Simulation summary

Calculations on HfZrIn [I4mm] with PBEsol yield a lowest Γ-point phonon frequency excluding acoustic modes (imaginary reported as negative) of 90.59 cm⁻¹, a phonon contribution to the basal-plane electrical resistivity at 300 K of 31.52 μΩ·cm, a ρc (phonon-limited, 300 K) of 47.87 μΩ·cm, a λep of 0.703 and an electron mean free path λ (300 K) of 3.346 nm.
Calculations on CdZn3Se2Te2 [Cm] (+3.6% biaxial strain in the (001) plane, other dimensions held) with PBEsol yield a lowest Γ-point phonon frequency excluding acoustic modes (imaginary reported as negative) of 42.46 cm⁻¹.